Simulation summary

antifluorite dimagnesium carbide, +1.5% biaxial strain in the (001) plane
functional: r²SCAN
static εr: 16.2

half-Heusler VCoGe
functional: PBEsol
remark: doubtful
static εr: 43.2

ScTaN₂O (Fmm2, No. 42)
functional: PBEsol
static εr: 28.0

SrHfN₂ (P4/nmm, No. 129)
functional: r²SCAN
static εr: 23.2

B₃NP₂ (Imm2, No. 44)
functional: PBEsol
remark: doubtful
static εr: 9.7

KTlSeS (Ima2, No. 46), +2.25% uniaxial strain along [010]
functional: r²SCAN
static εr: 11.5

SiN2 (Pa-3), +2% uniaxial strain along [111], other dimensions held
functional: r2SCAN+D3(BJ)
static εr: 10.9

K₂Li₂ZrSe₄ (C2/m, No. 12)
functional: r²SCAN
remark: doubtful
static εr: 27.2